Computed values

Within DFT (r2SCAN), an O atom (bonded to 2 Ga and 1 Zn; 3.67 Å from the defect) at interstitial H (charge +1; as a hydroxyl; nearest metals Ga at 2.4 Å, In at 2.6 Å, Zn at 2.8 Å, Ga at 3.2 Å and Zn at 3.3 Å) in low-density amorphous structure of InGaZnO4 at 4.75 grams per cubic centimetre (remark: such values missed their lab check; a learned potential made the glass) is found to have a NQCC C_Q for ¹⁷O of -5.09 MHz and an EFG asymmetry parameter η of 0.72.